Relaxed structures from a DFT study of interstitial Na at the perfect screw dislocation in SiC (F-43m)

They can include metastable forms and reference structures, such as a clean host or a free molecule. Learned potentials proposed many of the starting structures, and made any amorphous part.

The defect in the dipole's cell (C288NaSi288, charge +1), relaxed in r2SCAN:
577
Lattice="16.3671 -15.1168 1.5399 15.8743 15.1168 -1.5401 0 0 12.3218" pbc="T T T"
Si 23.15 7.876 -0.748
C 10.641 7.185 -0.562
C 21.356 7.281 -0.59
Si 10.642 5.3 -0.514
Si 12.422 7.827 -0.459
Si 19.549 10.428 -0.46
C 14.234 4.708 -0.379
C 19.578 4.762 -0.438
Si 16.007 5.358 -0.375
C 15.998 7.245 -0.408
Si 17.777 7.893 -0.438
C 12.417 9.716 -0.431
C 17.769 9.781 -0.398
Si 14.193 10.365 -0.363
Si 14.26 2.821 -0.271
C 14.172 12.252 -0.254
Si 15.939 12.911 -0.224
C 10.921 -0.393 0.048
Si 31.355 0.309 0.011
C 15.884 14.797 -0.032
Si 4.425 0.37 0.066
C 19.767 -2.811 0.312
Si 10.875 -2.28 0.295
C 4.374 2.249 0.296
Si 27.707 2.806 0.32
Si 21.531 -2.158 0.356
C 25.922 2.145 0.393
C 9.126 -2.99 0.522
Si 6.147 2.866 0.503
Si 9.093 -4.816 0.6
C 6.142 4.753 0.584
C 23.397 -5.355 0.673
Si 24.058 5.356 0.694
C 24.063 7.237 0.738
C 7.282 -5.359 0.841
Si 7.937 5.333 0.819
C 7.942 7.223 0.776
Si 25.188 -4.774 0.92
C 22.254 4.796 0.925
Si 9.739 7.814 0.937
C 25.161 -2.865 1.029
Si 22.246 2.944 1.008
Si 20.459 7.913 0.988
C 20.458 9.801 1.034
Si 5.422 -2.135 1.143
C 8.27 -0.462 1.12
C 9.804 2.143 1.075
C 11.552 4.681 1.07
Si 13.33 5.325 1.135
Si 18.68 5.386 1.111
C 13.321 7.213 1.098
C 18.677 7.273 1.085
Si 15.099 7.86 1.132
Si 11.519 10.335 1.098
C 3.649 -2.797 1.2
Si 26.977 -2.267 1.214
Na 24.681 -0.682 1.226
C 20.49 2.252 1.213
Si 11.574 2.793 1.179
C 16.906 4.738 1.174
C 15.089 9.748 1.168
Si 16.865 10.398 1.169
C 15.162 2.194 1.306
Si 16.926 2.852 1.282
C 16.837 12.285 1.281
C 26.891 -0.354 1.419
Si 20.465 0.363 1.441
C 18.739 -0.293 1.531
Si 1.757 0.341 1.546
Si 9.946 0.265 1.462
Si 15.219 0.308 1.51
Si 28.684 0.288 1.537
C 13.47 -0.351 1.556
C 5.318 -0.255 1.574
C 15.414 -12.921 1.744
Si 13.515 -2.236 1.747
Si 17.181 -12.265 1.769
C 17.079 -2.833 1.767
Si 18.839 -2.176 1.784
C 28.608 2.168 1.805
Si 3.477 2.875 1.839
C 17.155 -10.379 1.876
Si 13.581 -9.786 1.913
Si 18.93 -9.735 1.94
Si 15.345 -7.255 1.918
C 15.333 -5.369 1.882
Si 17.107 -4.72 1.882
C 11.752 -2.888 1.851
C 11.797 -10.429 1.977
C 13.567 -7.901 1.953
C 18.922 -7.848 1.967
C 20.696 -5.327 2.02
Si 11.762 -4.771 1.957
Si 8.18 -2.248 2.009
Si 9.983 -7.282 2.12
Si 20.703 -7.217 2.066
C 9.984 -5.405 2.12
C 22.487 -2.819 2.072
Si 6.998 0.444 2.105
C 7.053 2.308 2.097
Si 24.975 2.816 2.108
Si 22.482 -4.725 2.151
C 24.978 4.699 2.16
Si 23.153 7.885 2.333
Si 6.375 -4.692 2.444
C 8.858 4.694 2.432
C 26.107 -5.421 2.483
C 6.385 -2.792 2.538
C 23.162 2.345 2.52
Si 8.859 2.801 2.496
Si 21.355 5.406 2.507
C 10.638 7.198 2.521
C 21.359 7.285 2.495
Si 23.022 0.506 2.587
C 19.579 4.764 2.644
Si 10.645 5.308 2.567
Si 12.421 7.832 2.621
Si 17.776 7.891 2.642
Si 19.548 10.423 2.619
C 27.875 -2.889 2.744
Si 24.259 -2.424 2.705
C 14.23 4.703 2.701
Si 16.005 5.355 2.705
C 15.997 7.242 2.671
C 12.413 9.721 2.65
C 17.768 9.777 2.681
Si 14.191 10.368 2.717
Si 2.729 -2.174 2.805
Si 29.646 -2.235 2.844
C 12.479 2.159 2.782
C 17.827 2.228 2.842
Si 14.252 2.814 2.81
Si 19.589 2.882 2.754
C 14.166 12.256 2.827
Si 15.935 12.912 2.858
C 21.393 -0.26 3.029
C 29.601 -0.349 3.031
Si 12.531 0.278 3.045
Si 17.862 0.342 3.042
C 10.729 -0.376 3.133
C 2.632 -0.291 3.054
C 16.121 -0.321 3.078
Si 31.356 0.31 3.077
Si 4.367 0.36 3.138
C 15.872 14.799 3.053
Si 26.094 0.294 3.174
C 18.078 -12.89 3.287
Si 14.511 -12.295 3.319
C 14.416 -2.866 3.303
Si 16.176 -2.206 3.272
C 14.479 -10.409 3.429
Si 16.257 -9.759 3.426
C 18.011 -5.338 3.45
Si 14.436 -4.75 3.414
C 19.758 -2.801 3.394
Si 10.832 -2.252 3.375
C 4.372 2.251 3.377
Si 27.706 2.805 3.412
C 19.827 -10.358 3.488
C 16.244 -7.872 3.46
Si 12.669 -7.282 3.511
Si 18.022 -7.227 3.49
C 12.664 -5.399 3.482
Si 19.789 -4.696 3.515
Si 21.52 -2.143 3.459
C 24.375 -0.471 3.494
C 25.927 2.154 3.523
Si 10.895 -9.8 3.566
Si 21.607 -9.731 3.629
C 10.888 -7.922 3.614
C 21.605 -7.848 3.64
C 9.044 -2.819 3.598
Si 6.136 2.922 3.594
Si 9.063 -4.74 3.678
C 6.138 4.782 3.672
Si 23.398 -7.26 3.802
C 23.405 -5.372 3.757
Si 24.053 5.35 3.777
C 24.06 7.234 3.815
C 7.278 -5.342 3.922
Si 7.941 5.339 3.902
C 7.944 7.227 3.86
Si 25.224 -4.861 4.018
C 22.255 4.774 4.017
Si 9.742 7.811 4.039
C 25.263 -3.034 4.136
Si 22.253 2.9 4.108
Si 20.455 7.912 4.07
C 20.451 9.795 4.117
Si 5.424 -2.156 4.22
C 9.784 2.115 4.178
C 11.546 4.67 4.151
Si 13.327 5.32 4.216
Si 18.678 5.386 4.192
C 13.32 7.209 4.176
C 18.674 7.271 4.165
Si 15.099 7.859 4.211
C 15.091 9.747 4.246
Si 11.523 10.33 4.192
Si 16.868 10.399 4.247
C 3.649 -2.808 4.278
Si 27.009 -2.29 4.306
C 20.488 2.256 4.299
Si 11.565 2.777 4.267
C 16.905 4.738 4.254
C 15.161 2.194 4.384
Si 16.924 2.852 4.361
C 16.843 12.287 4.358
Si 20.513 0.375 4.538
C 13.468 -0.355 4.604
C 27.054 -0.4 4.553
C 5.26 -0.29 4.63
C 18.764 -0.285 4.616
Si 1.755 0.341 4.637
Si 15.215 0.306 4.572
Si 28.752 0.28 4.627
Si 6.98 0.417 4.621
Si 9.899 0.24 4.72
C 15.413 -12.921 4.822
Si 17.181 -12.266 4.848
Si 13.51 -2.239 4.815
C 11.748 -2.895 4.908
C 17.08 -2.83 4.852
Si 18.841 -2.17 4.869
C 28.622 2.163 4.886
Si 3.476 2.876 4.923
C 17.155 -10.38 4.957
Si 13.58 -9.785 4.997
Si 18.931 -9.735 5.02
C 13.567 -7.901 5.036
C 18.923 -7.849 5.047
Si 15.346 -7.254 5
C 15.334 -5.368 4.965
Si 11.76 -4.776 5.025
Si 17.108 -4.718 4.965
C 11.799 -10.429 5.063
Si 20.704 -7.218 5.145
C 20.698 -5.328 5.097
C 22.489 -2.823 5.115
Si 9.981 -7.285 5.182
C 9.98 -5.407 5.169
Si 22.485 -4.717 5.225
C 24.388 -0.475 5.158
C 7.043 2.239 5.155
Si 24.955 2.81 5.188
C 24.967 4.698 5.244
Si 8.173 -2.3 5.266
Si 23.149 7.876 5.414
Si 6.365 -4.706 5.532
Si 24.294 -2.306 5.524
C 8.85 4.687 5.511
C 26.112 -5.429 5.599
C 6.366 -2.82 5.64
C 8.263 -0.471 5.607
C 23.16 2.246 5.6
Si 8.839 2.793 5.574
Si 10.644 5.297 5.648
Si 21.35 5.409 5.58
C 10.644 7.179 5.602
C 21.355 7.284 5.573
C 19.575 4.765 5.725
Si 12.425 7.824 5.702
Si 17.776 7.894 5.722
C 12.423 9.711 5.731
Si 19.549 10.429 5.701
C 27.878 -2.901 5.847
Si 19.584 2.883 5.832
C 14.233 4.707 5.781
Si 16.007 5.358 5.785
C 15.998 7.245 5.752
C 17.769 9.782 5.763
Si 14.197 10.362 5.797
Si 2.736 -2.168 5.883
Si 29.644 -2.241 5.936
C 12.497 2.162 5.864
C 17.821 2.228 5.922
Si 14.259 2.821 5.89
C 14.18 12.249 5.906
Si 15.943 12.91 5.936
Si 26.026 0.245 6.037
C 29.6 -0.355 6.142
C 2.664 -0.284 6.137
C 21.375 -0.289 6.117
Si 12.614 0.278 6.123
Si 17.856 0.342 6.115
Si 23.094 0.422 6.135
C 15.891 14.796 6.126
C 10.921 -0.393 6.208
C 16.104 -0.319 6.156
Si 31.352 0.308 6.175
Si 4.426 0.37 6.226
C 18.075 -12.889 6.369
Si 14.514 -12.293 6.401
C 14.406 -2.861 6.383
Si 16.168 -2.205 6.352
C 14.482 -10.409 6.51
Si 16.258 -9.759 6.506
C 16.245 -7.873 6.54
C 18.013 -5.34 6.53
Si 14.431 -4.748 6.494
C 19.766 -2.81 6.472
Si 10.874 -2.281 6.456
Si 21.535 -2.156 6.53
C 4.375 2.25 6.457
Si 27.689 2.785 6.483
C 19.828 -10.355 6.569
Si 10.886 -9.8 6.647
Si 12.664 -7.279 6.592
Si 18.023 -7.228 6.57
C 12.655 -5.394 6.563
Si 19.791 -4.699 6.593
C 25.905 2.118 6.574
Si 21.607 -9.721 6.72
C 10.879 -7.912 6.695
C 21.608 -7.837 6.724
C 9.126 -2.99 6.683
Si 6.148 2.868 6.664
C 6.143 4.755 6.745
C 23.402 -5.348 6.834
Si 9.093 -4.816 6.761
Si 23.402 -7.244 6.883
Si 24.057 5.353 6.856
C 7.944 7.226 6.936
C 24.061 7.236 6.899
C 7.282 -5.359 7.002
Si 7.938 5.335 6.979
Si 25.189 -4.757 7.082
C 22.255 4.789 7.083
Si 9.739 7.819 7.095
Si 20.458 7.915 7.149
C 25.173 -2.827 7.166
C 9.804 2.142 7.237
Si 22.249 2.931 7.161
C 11.552 4.68 7.232
C 18.676 7.275 7.246
C 20.457 9.804 7.196
Si 5.422 -2.134 7.303
C 8.27 -0.462 7.28
Si 11.575 2.792 7.341
C 16.904 4.739 7.335
Si 13.33 5.324 7.297
Si 18.678 5.389 7.273
C 13.322 7.211 7.26
Si 15.1 7.86 7.294
C 15.091 9.747 7.33
Si 11.523 10.336 7.255
Si 16.866 10.398 7.33
C 3.65 -2.796 7.361
Si 26.963 -2.257 7.375
C 20.487 2.254 7.374
Si 16.922 2.853 7.442
C 16.839 12.285 7.442
C 15.159 2.195 7.467
C 26.861 -0.378 7.605
Si 9.946 0.265 7.623
Si 20.477 0.364 7.608
C 13.467 -0.351 7.717
C 5.319 -0.255 7.735
C 18.744 -0.291 7.694
Si 1.761 0.341 7.705
Si 15.216 0.308 7.671
Si 28.668 0.281 7.697
C 15.413 -12.922 7.906
Si 17.18 -12.265 7.93
C 17.078 -2.833 7.928
Si 13.514 -2.236 7.908
Si 18.84 -2.175 7.943
C 17.155 -10.379 8.038
C 15.333 -5.37 8.043
Si 17.107 -4.72 8.042
C 11.752 -2.889 8.012
C 28.604 2.161 7.966
Si 3.478 2.876 8
C 11.791 -10.441 8.139
Si 13.575 -9.792 8.075
Si 18.931 -9.733 8.101
C 13.565 -7.906 8.114
C 18.925 -7.845 8.128
Si 15.344 -7.257 8.079
Si 11.761 -4.772 8.118
Si 20.707 -7.209 8.226
C 20.705 -5.317 8.179
C 22.505 -2.793 8.212
Si 8.18 -2.248 8.169
Si 9.982 -7.283 8.281
C 9.983 -5.406 8.281
Si 22.495 -4.699 8.309
Si 6.999 0.445 8.266
C 7.053 2.309 8.257
Si 24.975 2.812 8.257
C 24.977 4.699 8.322
Si 23.152 7.886 8.493
C 26.11 -5.416 8.635
Si 6.375 -4.691 8.605
Si 23.112 0.449 8.641
C 8.858 4.695 8.592
C 6.384 -2.791 8.699
Si 24.3 -2.254 8.737
C 23.17 2.313 8.657
Si 8.859 2.802 8.657
Si 10.645 5.31 8.727
Si 21.354 5.406 8.661
C 10.638 7.201 8.68
C 21.358 7.285 8.654
C 19.577 4.766 8.803
C 15.997 7.242 8.834
Si 12.421 7.832 8.782
Si 17.775 7.892 8.804
C 12.413 9.721 8.81
C 17.768 9.778 8.844
Si 19.547 10.424 8.781
C 27.884 -2.893 8.896
C 12.479 2.159 8.944
Si 19.585 2.883 8.909
C 14.23 4.703 8.863
Si 16.004 5.356 8.867
Si 14.191 10.367 8.878
Si 2.731 -2.174 8.966
Si 29.651 -2.239 8.998
C 17.823 2.229 9.001
Si 14.251 2.815 8.972
C 14.167 12.256 8.987
Si 15.935 12.912 9.019
C 29.616 -0.351 9.177
C 2.634 -0.291 9.214
C 16.117 -0.321 9.236
C 21.433 -0.255 9.173
Si 12.53 0.278 9.207
Si 17.858 0.342 9.197
Si 31.365 0.309 9.23
C 15.875 14.799 9.212
C 10.728 -0.376 9.294
Si 26.073 0.269 9.251
Si 4.368 0.361 9.299
C 18.079 -12.89 9.448
Si 16.175 -2.206 9.432
Si 14.507 -12.299 9.479
C 14.416 -2.866 9.464
C 19.765 -2.799 9.55
Si 10.832 -2.252 9.536
C 4.373 2.251 9.538
C 14.477 -10.412 9.59
C 19.828 -10.357 9.648
Si 16.255 -9.76 9.586
C 16.244 -7.873 9.62
C 12.664 -5.4 9.643
C 18.014 -5.337 9.61
Si 14.436 -4.751 9.575
Si 21.53 -2.135 9.598
C 24.397 -0.464 9.618
Si 27.702 2.801 9.568
Si 10.892 -9.804 9.726
Si 12.668 -7.283 9.672
Si 18.023 -7.227 9.651
Si 19.792 -4.693 9.672
C 25.926 2.143 9.673
Si 21.608 -9.728 9.789
C 10.888 -7.924 9.775
C 21.607 -7.845 9.8
Si 9.063 -4.74 9.838
C 9.044 -2.819 9.759
Si 6.137 2.922 9.755
C 6.138 4.783 9.832
C 23.406 -5.365 9.913
Si 24.053 5.353 9.931
Si 23.399 -7.253 9.96
C 7.943 7.229 10.019
C 24.06 7.236 9.975
C 7.277 -5.341 10.082
Si 7.941 5.34 10.061
Si 25.218 -4.832 10.152
C 25.259 -2.999 10.217
Si 22.251 2.896 10.233
C 22.256 4.772 10.164
Si 9.738 7.819 10.192
Si 20.455 7.911 10.229
C 9.784 2.116 10.339
C 11.546 4.672 10.311
C 13.319 7.211 10.338
C 18.675 7.271 10.327
C 20.451 9.794 10.278
Si 11.518 10.333 10.347
C 3.649 -2.807 10.44
Si 27.01 -2.288 10.444
Si 5.423 -2.156 10.382
C 20.486 2.253 10.45
Si 11.565 2.778 10.428
C 16.905 4.738 10.415
Si 13.327 5.321 10.377
Si 18.678 5.386 10.353
Si 15.099 7.86 10.373
C 15.089 9.748 10.408
Si 16.866 10.4 10.409
C 15.161 2.194 10.545
Si 16.924 2.852 10.521
C 16.84 12.288 10.521
C 27.087 -0.391 10.636
Si 15.214 0.306 10.732
Si 20.51 0.372 10.664
C 13.467 -0.355 10.765
C 5.26 -0.29 10.792
C 18.761 -0.285 10.764
Si 1.756 0.341 10.797
Si 28.78 0.284 10.761
Si 6.98 0.417 10.782
Si 9.899 0.24 10.881
C 15.416 -12.922 10.981
Si 17.182 -12.265 11.008
C 17.082 -2.83 11.011
Si 13.51 -2.239 10.976
Si 18.844 -2.169 11.023
C 28.628 2.166 11.043
C 17.155 -10.38 11.117
C 15.335 -5.368 11.125
Si 17.109 -4.718 11.124
C 11.748 -2.895 11.069
Si 3.476 2.875 11.083
C 11.798 -10.431 11.224
Si 13.579 -9.787 11.157
Si 18.931 -9.736 11.18
C 13.567 -7.901 11.197
C 18.922 -7.849 11.208
Si 15.346 -7.254 11.161
Si 11.76 -4.776 11.185
Si 9.98 -7.284 11.342
Si 20.704 -7.219 11.305
C 9.98 -5.407 11.33
C 20.697 -5.33 11.257
C 22.479 -2.828 11.265
C 24.388 -0.452 11.282
C 7.043 2.24 11.316
Si 24.958 2.823 11.328
Si 22.482 -4.723 11.381
Si 8.173 -2.3 11.427
C 24.967 4.706 11.401
Si 24.278 -2.336 11.599
C 26.104 -5.416 11.745
Si 6.365 -4.706 11.693
C 23.151 2.287 11.744
Si 8.839 2.794 11.735
C 8.849 4.687 11.671
Si 21.353 5.406 11.735
C 6.366 -2.819 11.801
C 8.263 -0.471 11.768
C 27.871 -2.895 11.998
Si 2.735 -2.168 12.046
C 12.497 2.163 12.025
Si 19.587 2.88 11.987
Si 29.643 -2.238 12.092
Si 26.166 0.342 12.07
C 17.824 2.227 12.082
Si 23.011 0.491 12.189
C 29.604 -0.351 12.294
C 2.662 -0.284 12.299
C 16.105 -0.319 12.314
C 21.344 -0.292 12.255
Si 12.614 0.278 12.284
Si 17.856 0.341 12.269
C 18.076 -12.89 12.53
C 14.407 -2.861 12.543
Si 16.17 -2.205 12.511
Si 14.52 -12.29 12.559
C 14.484 -10.407 12.67
C 19.827 -10.356 12.73
Si 16.259 -9.758 12.666
C 16.246 -7.873 12.7
Si 18.023 -7.229 12.731
C 12.656 -5.393 12.724
C 18.013 -5.341 12.691
Si 14.432 -4.747 12.655
Si 10.888 -9.795 12.805
Si 12.665 -7.277 12.752
Si 19.79 -4.702 12.753
Si 21.606 -9.723 12.88
C 10.879 -7.909 12.855
C 21.605 -7.841 12.885
Si 23.399 -7.25 13.043
